Relaxed structures from a DFT study of these cases:
- bulk tetragonal (P4mm) KNbO3; stress-free
- bulk rock-salt TiN; stress-free
- a shorted capacitor of tetragonal (P4mm) KNbO3 (001) between TiN(001) electrodes; 16 cation planes thick, ending in NbO2 below and KO above, rock-salt TiN strained to fit the film, started as one domain

They can include metastable forms, forms that only their symmetry keeps from distorting, and reference structures, such as a clean host or a free molecule. Many lattices were held, and may come from another functional. Learned potentials proposed many of the starting structures, and made any amorphous part.

A periodic stack of film and electrode (8 K, 10 N, 8 Nb, 24 O and 10 Ti atoms), relaxed in r2SCAN+rVV10 with its third lattice vector free:
60
Lattice="3.9696 0 0 0 3.9696 0 -1.9848 0 43.9116" pbc="T T T"
O 1.985 0 1.907
O 0 1.985 1.896
Nb 1.985 1.985 2.061
O 1.985 1.985 3.931
K 0 0 4.021
O 1.985 0 5.971
O 0 1.985 5.97
Nb 1.985 1.985 6.093
O 1.985 1.985 7.988
K 0 0 8.054
O 1.985 0 10.021
O 0 1.985 10.022
Nb 1.985 1.985 10.085
O 1.985 1.985 12.039
K 0 0 12.061
Nb 1.985 1.985 14.044
O 1.985 0 14.063
O 0 1.985 14.062
K 0 0 16.054
O 1.985 1.985 16.095
Nb 1.985 1.985 18.015
O 1.985 0 18.115
O 0 1.985 18.115
K 0 0 20.072
O 1.985 1.985 20.16
Nb 1.985 1.985 22.03
O 1.985 0 22.19
O 0 1.985 22.19
K 0 0 24.113
O 1.985 1.985 24.248
Nb 1.985 1.985 26.089
O 1.985 0 26.286
O 0 1.985 26.286
K 0 0 28.031
O 1.985 1.985 28.437
Ti 1.985 1.985 30.193
N 1.985 0 30.781
N 0 1.985 30.798
Ti 0 0 31.067
N 0 0 33.038
Ti 0 1.985 32.993
Ti 1.985 0 33.058
N 1.985 1.985 33.123
Ti 0 0 35.109
N 1.985 0 35.218
N 0 1.985 35.233
Ti 1.985 1.985 35.324
N 0 0 37.362
Ti 1.985 0 37.374
N 1.985 1.985 37.416
Ti 0 1.985 37.522
N 1.985 0 39.482
Ti 1.985 1.985 39.526
Ti 0 0 39.635
N 0 1.985 39.657
O 0 0 41.735
O 1.985 1.985 41.663
Nb 0 1.985 41.908
O 0 1.985 43.771
K 1.985 0 43.89

A periodic stack of film and electrode (8 K, 10 N, 8 Nb, 24 O and 10 Ti atoms), relaxed in r2SCAN+rVV10 with its third lattice vector free:
60
Lattice="3.9696 0 0 0 3.9696 0 -1.9848 0 43.975" pbc="T T T"
K 0 0 -0.003
O 1.985 0 1.744
O 0 1.985 1.742
Nb 1.985 1.985 1.953
O 1.985 1.985 3.785
K 0 0 3.936
O 1.985 0 5.854
O 0 1.985 5.854
Nb 1.985 1.985 6.043
O 1.985 1.985 7.89
K 0 0 8.004
O 1.985 0 9.941
O 0 1.985 9.942
Nb 1.985 1.985 10.11
O 1.985 1.985 11.967
K 0 0 12.069
O 1.985 0 14.01
O 0 1.985 14.011
Nb 1.985 1.985 14.167
O 1.985 1.985 16.031
K 0 0 16.128
O 1.985 0 18.069
O 0 1.985 18.07
Nb 1.985 1.985 18.216
O 1.985 1.985 20.089
K 0 0 20.179
O 1.985 0 22.123
O 0 1.985 22.125
Nb 1.985 1.985 22.253
O 1.985 1.985 24.143
K 0 0 24.215
O 1.985 0 26.177
O 0 1.985 26.182
Nb 1.985 1.985 26.266
K 0 0 28.214
O 1.985 1.985 28.19
O 1.985 0 30.245
O 0 1.985 30.244
Nb 1.985 1.985 30.243
Ti 1.985 0 32.304
Ti 0 1.985 32.303
N 0 0 32.5
N 1.985 1.985 32.455
Ti 1.985 1.985 34.533
Ti 0 0 34.621
N 1.985 0 34.64
N 0 1.985 34.558
Ti 0 1.985 36.709
N 0 0 36.788
N 1.985 1.985 36.757
Ti 1.985 0 36.872
N 0 1.985 38.886
Ti 0 0 38.989
N 1.985 0 38.951
Ti 1.985 1.985 38.971
Ti 1.985 0 40.935
N 0 0 41.195
N 1.985 1.985 41.202
Ti 0 1.985 41.798
O 0 1.985 43.551
